Computed values

| Crystal | Symmetry | System | Functional | Remark | Result |
|---|---|---|---|---|---|
| amorphous HfO2 on amorphous InGaZnO4 | - | Hf atom (bonded to 6 O at 2.03 to 2.22 Å; bonded to the added O; 0.6 Å into the amorphous HfO2 from the interface) at interstitial O (charge -2; 1.1 Å into the amorphous InGaZnO4 from the interface) in a stack | HSE06 ΔSCF | atoms' shifts narrowly missed their lab check; one small model of the interface; includes a wider rearrangement of the stack; atoms move off their sites; the frozen core made Hf's shifts 21% too large in test molecules | defect-induced shift in the Hf 4f binding energy of the same atom -1.06 eV |
| OH on unpassivated, bare Cu(110) | - | molecular adsorption, coverage 0.93 nm⁻² | vdW-DF2 | - | shortest O-Cu bond length between adsorbate and surface 1.99 angstrom |
| bare Rh(111) | - | surface Rh atom (bonded to H and 9 Rh; level with the adsorbate-free surface's top heavy atom; one of 3 alike) beside the adsorbed product of the step Et* → CH2=CH2* + H* (earlier: Et is adsorbed alone), coverage 1.01 per nm² | r2SCAN+rVV10 | the product may have lower forms | bond distance R(Rh–H) 1.87 angstrom; smallest bond length d(Rh–Rh) 2.65 angstrom; largest bond length d(Rh–Rh) 2.74 angstrom |
| aqueous Si-C bond breaking by two HF etchant molecules in the Si(OSiH₃)(OH)₂-CH₃ cluster model of low-k carbon-doped oxide | - | microsolvated by 3 additional H2O, c(preassociated etchant) = 1 mol/L, associative path | ωB97M-V/SMD//B3LYP-D4 | this method missed its lab check | gas-phase ΔEel part of the activation Gibbs energy at 25 °C 91.3 kJ/mol; continuum solvation contribution to ΔG‡ at 25 °C 5.5 kJ/mol; zero-point correction to the Gibbs free energy barrier at 25 °C 11.6 kJ/mol; thermal enthalpy term in the activation free energy at 25 °C -5.8 kJ/mol; entropy correction (-TΔS) to the Gibbs activation energy at 25 °C 68.3 kJ/mol |
| transition state for diffusion of P into the Si/Ti-terminated C54-TiSi2(131) surface | - | axes a < b < c, 1.4 P atoms/nm², between its most stable site on the surface and that up to 2.15 Å deep | rev-vdW-DF2 | the saddle leads to a state with a displaced host atom | P height above the topmost atoms of the clean surface -1.05 angstrom; closest phosphorus–silicon contact distance 2.28 angstrom; closest phosphorus–titanium contact distance 2.28 angstrom; AIM atomic charge q_P -1.41 e |
| zinc-blende GeSi | F-43m | In on Si's site, ordered model, charge -1 | r2SCAN + T-matrix | not checked against measurements; the real, disordered material conducts heat much less well | lowest frequency of resonant phonon scattering, identified from phase shifts, sharp or broad 2.1 THz |
| initial complex of InCl₃ with SiH(CH₃)₃ on the gas-phase ligand-exchange pathway to InHCl₂ + SiCl(CH₃)₃ | - | 2S+1 = 1 | PW6B95-D3(BJ)//ωB97X-D3(BJ) | not checked against measurements | H(298 K) − ΣH(free reactants, 298 K) -51.4 kJ/mol |
| non-crystalline In–Ga–Zn oxide with [In]:[Ga]:[Zn] = 4:1:1 | - | O atom (neighbours Zn at 1.97 Å (which has 5 O), In at 2.05 Å (5 O), In at 2.13 Å (6 O)), pristine structure from quench run 7, 1 eV line broadening, absolute energy scale set by the measured peak of ZnO | LAK with a full core hole on r2SCAN geometries | not checked against measurements; a learned potential made the glass | O K-edge XAS peak cross-section (1st of 3 peaks) 0.98 Mb; σ_peak (O K-edge, 2nd of 3 peaks) 0.66 Mb; maximum cross-section of the 3rd of 3 peaks in the O K-edge absorption spectrum 0.45 Mb |
| Mo(110) slab with an adatom | - | added Mo atom (originally bonded to 4 Mo) carrying 2 hfac, 1.75 nm² supercell | r2SCAN+rVV10 | a state may be metastable | number of remaining Mo–surface bonds 4 |
| Co(0001) (clean surface) | - | N atom (bonded to 3 Si, and to Co of the surface) of intact adsorbed trisilylamine, coverage 1.19 × 10¹⁴ cm⁻² | RPBE ΔSCF on r2SCAN+rVV10 geometries | its lab check passed, but had no case like this; at best metastable, as a reacted form is lower | BE(N 1s) relative to the Fermi edge with single-line experimental calibration 397.31 eV |
| hydroxylated (0001) surface of hexagonal La₂O₃ with 10.0 OH groups per nm² | - | O atom (in C2H6AlO; bonded to H and Al, and to La of the surface; accepting 2 H bonds from O) of the adsorbed product of the step O-AlEt2* + H2O → O-AlEt(OH)* + C2H6 (earlier: AlEt3 monomer binds at O-H and loses Et as C2H6), coverage 0.83 × 10¹⁴ cm⁻² | PBEsol ΔSCF on r2SCAN+rVV10 geometries | not checked against measurements; one of several forms of this termination; the surface is metastable, as it has a lower form; the product may have lower forms; a little less sure, as it converged slowly | O 1s CLS relative to O coordinated to 2 H in an isolated H₂O molecule -3.98 eV |
| (101) face of alpha-cristobalite SiO₂ carrying 4.9 hydroxyls per square nanometre as single silanols | - | O atom (in HORu; bonded to H and Ru; accepting an H bond from O) of the adsorbed product of the step O-Ru(C5H5)* + H2O + H2O → O-Ru(OH)* + CpH + H2O (earlier: RuCp2 binds at O-H and loses Cp as CpH), coverage 0.61 × 10¹⁴ cm⁻² | r2SCAN+rVV10 | the product may have lower forms | bond distance R(O–H) 0.96 angstrom; bond distance R(O–Ru) 1.95 angstrom; H···A distance as acceptor A in O–H···A 1.74 angstrom; height above the topmost non-hydrogen atom of the adsorbate-free surface 1.5 angstrom |
| zinc blende ZnS | F4̄3m, #216 | v_{Zn} center, spin magnetic moments of 0 and 1 μB in charge states 0 and -1, respectively | DD-r2SCAN | one charge is never the lowest (negative U); one vibration describes it poorly; from an extrapolated curve; such barriers missed their lab check, and real ones can be far lower | classical electron capture barrier at charge 0 from the configuration coordinate diagram 0.03 eV |
| amorphous In-Zn oxide (In:Zn = 1:2) | - | Zn atom (bonded to 4 O at 1.95 to 2.02 Å), defect-free, quenched sample 4 | HSE06 on r2SCAN geometries | such values missed their lab check; a learned potential made the glass | ⁶⁷Zn NQCC (C_Q) -12.0 MHz |
| amorphous In-Ga oxide (In:Ga = 1:5) | - | Ga atom (neighbours O at 1.76, 1.83 and 1.92 Å; H at 1.67 Å; nearest metal Ga at 3.07 Å; 1.67 Å from the defect) at an O vacancy holding one H (charge +1; as H on metal; the missing O was bonded to 1 In and 2 Ga; nearest metals Ga at 1.6 Å, Ga at 2.0 Å, In at 2.5 Å, Ga at 3.3 Å and Ga at 3.6 Å) | HSE06 on r2SCAN geometries | such values missed their lab check; a learned potential made the glass | nuclear quadrupole coupling constant C_Q of ⁷¹Ga -21.8 MHz; electric field gradient asymmetry parameter 0.47 |
| the reaction RuF5* → RuF4* + F* on Al-terminated RuAl(100) precovered with 11.2 F per nm² | - | 1.07 nm² cell | r2SCAN+rVV10//rev-vdW-DF2 | the same calculation in rev-vdW-DF2 missed its lab check on clean surfaces' barriers; the surface itself rearranges; the layer rearranges into a higher form than its reference, and a lower one may exist; any barrier to entering the layer is left out | energy of the activated complex relative to the reactant in the gas phase -5.33 eV |
| clean Ge(100)-p(2×2) with buckled dimers | - | Cl atom (bonded to Al, and to Ge of the surface) of intact adsorbed AlCl3, coverage 0.78 × 10¹⁴ cm⁻² | HSE06 ΔSCF on r2SCAN+rVV10 geometries | its lab check passed, but had no case like this | Cl 2p3/2 core-level binding energy (CLBE, from the surface's pre-adsorption vacuum level, aligned to one measured peak) 203.95 eV |
| O vacancy near the interface of monoclinic HfO₂(001) on amorphous SiO₂ | - | 0.5 Å into the monoclinic HfO2 from interface 2, total charge 0, reaction: the O vacancy + H2 → 2 H on its cations | RPBE | one path at one site in one model; the start is hardly a minimum; not checked against measurements | ΔEIS vs. neutral site + H₂(g) 1.68 eV |
| the aqueous equilibrium [In(C2H3O2)2(H2O)4]⁺ + C2H3O2⁻ ⇌ [In(C2H3O2)3(H2O)3] + H2O | - | ligand, in any protonation state: acetate | LC-ωPBE-D3(BJ)/SMD//B3LYP-D4 with no outer waters | the same calculation in ωB97M-V/SMD missed its lab check; the method's mean absolute error on like measurements is 10.4 log units | log stability constant (log₁₀ K) at 25 °C 8.6 |
| bare β-Ga2O3(010) | - | B atom (in B2H5; bonded to 4 H and B) of reacted B2H6 (split into B2H5 (on O) and H (on Ga)), coverage 0.73 per nm² | PBEsol ΔSCF on r2SCAN+rVV10 geometries | its lab check passed, but had no case like this; the surface is metastable, as it has a lower form; other products may be lower | B 1s core-level binding energy (CLBE, from the surface's pre-adsorption vacuum level, aligned to one measured peak) 195.59 eV |
| Hf at an W site in a-W₂C | - | site-averaged | PBEsol on r2SCAN geometries | not checked against measurements; a learned potential made the glass | substitutional energy with respect to bulk hafnium and bulk tungsten -1.15 eV |
| SiCl₂F₂ adsorbed on Si-terminated ZrSi₂(021) (axes c < a < b) | - | - | rev-vdW-DF2 | - | ΔE_ZPE,ads 0.02 eV; net atoms-in-molecules (AIM) charge of the adsorbate -0.05 e; ΔWF on adsorption, 0.92 nm² per adsorbate 0.08 eV; wavenumber of the stiffest harmonic adsorbate mode 946 cm⁻¹ |
| InGaZnO4 | P2/m | Sn on In's site next to Zn on Ga's site, with its cations ordered, on the In site with 6 O neighbours at a mean 2.19 Å, net spin 1 μB at charge +1 and 0 μB at charge 0 | DD-r2SCAN | the carrier changes its orbital on the way; from an extrapolated curve; such barriers missed their lab check, and real ones can be far lower | classical barrier for hole capture at charge state 0 (configuration-coordinate diagram) 0.00 eV |
| HBr adsorbed on GaN(0001), with H on three in four of the top Ga atoms | - | coverage 0.95 per nm², intact | r2SCAN+rVV10 | the slab has an unscreened polarization field; at best metastable, as a reacted form is lower in r2SCAN+rVV10 | net QTAIM charge of the adsorbate -0.03 e; adsorption-induced change in vacuum level, ΔE_vac 0.39 eV |
| amorphous In-Ga-Zn oxide (In:Ga:Zn = 2:3:1) | - | O atom (bonded to 2 In and 1 Ga; 3.55 Å from the defect) at an O vacancy holding one H (charge +1; as H on metal; the missing O was bonded to 2 In and 2 Ga; nearest metals Ga at 1.9 Å, Ga at 2.2 Å, In at 2.4 Å, In at 2.4 Å and Zn at 3.5 Å) | DFT (r2SCAN) | not checked against measurements; a learned potential made the glass; without the cell's charged background, about 0.2 eV higher per unit of positive charge; with the core hole its sign may differ | O 1s XPS binding energy shift (initial-state approximation) referenced to the mean of all O sites in the defect-free film 0.23 eV; initial-state contribution to the O 1s binding energy shift, referenced to the same atom with no defect present 0.23 eV |
| gallium zinc oxide (amorphous, 2 Ga per 1 Zn) | - | O atom (neighbours Ga at 1.90 Å (which has 4 O), Ga at 1.94 Å (4 O), Zn at 2.00 Å (4 O); 1.95 Å from the defect) at an O vacancy (charge +2; the missing O was bonded to 2 Ga and 1 Zn; nearest metals Zn at 1.8 Å, Ga at 2.1 Å, Ga at 2.6 Å, Zn at 3.0 Å and Ga at 3.3 Å) | r2SCAN ΔSCF | not checked against measurements; a learned potential made the glass; without the cell's charged background, about 0.2 eV higher per unit of positive charge | XPS chemical shift ΔEb of the O 1s level relative to its mean in the defect-free film 0.83 eV |
| surface decomposition of CH₂C(CH)CH₂* to CH₂C(C)CH₂* + H* on the Al termination of NiAl(100) | - | - | optB88-vdW//rev-vdW-DF2 | the same calculation in rev-vdW-DF2 missed its lab check; an H atom lies under the surface at this top, so a lower path may exist; a much lower path may exist | transition-state energy relative to the adsorbed reactant 1.80 eV |
| interstitial oxygen close to the interface of a-HfO₂ on 1L WSe₂ | - | 0.2 Å into the monolayer WSe2 from interface 1, bonded to 1 Hf + 1 Se at charge 0, bonded to 3 Hf at charge -2, Fermi level at the VBM of monolayer WSe2, against O2 molecules | r2SCAN+rVV10 | one site in one model; not checked against measurements | E^f (q = 0) -0.94 eV; E^f (q = -1) -0.11 eV |
| Si₃H₈ on the Si-terminated (101̄2) surface of TaSi₂ precovered with 7.9 Br/nm² | - | supercell area of 1.53 nm² | r2SCAN+rVV10//rev-vdW-DF2 | the same calculation in rev-vdW-DF2 missed its lab check on clean surfaces; the surface itself rearranges; an adsorbed state may be short-lived; it may split as it lands; the layer has a lower arrangement that the search missed; may include a further rebuilding of the surface | ΔE_ads (negative for stable adsorption) -0.40 eV |
| CHCHCHCHCH* formation from adsorbed cyclopentadienyl on Pt(111) | - | - | r2SCAN+rVV10//rev-vdW-DF2 | not checked against measurements | surface reaction energy ΔE, each adsorbate in its own cell 0.25 eV |
| monolayer MoS₂ with 2.9 F per nm² added | - | recoil ejection of F from the surface, fluorine at the very top of the slab, attached through 1 F–Mo bond, recoiling perpendicularly outward, 0 K, 1.40 nm² cell | DFT (r2SCAN) | - | F–Mo bond length to the surface before the recoil 1.88 angstrom; QTAIM charge of the kicked F atom prior to the kick -0.53 e; average net atomic charge (Bader) per Mo atom bonded to it before the recoil is applied 2.05 e |
| non-crystalline In–Ga–Zn oxide with [In]:[Ga]:[Zn] = 1:1:2 | - | O atom (neighbours Zn at 1.97 Å (which has 4 O), Zn at 1.97 Å (4 O), Ga at 2.00 Å (5 O), Zn at 2.08 Å (4 O); 2.56 Å from the defect) at an O vacancy (charge +2; the missing O was bonded to 4 Zn; nearest metals Zn at 1.9 Å, Zn at 2.2 Å, Zn at 2.4 Å, Zn at 2.7 Å and Zn at 2.9 Å) | r2SCAN with half a core hole | such values missed their lab check; a learned potential made the glass | E_onset(with defect) − E_onset(without defect) for the same atom's O K-edge absorption -0.24 eV; O K-edge XANES centroid shift (same atom, with defect minus without) -0.15 eV |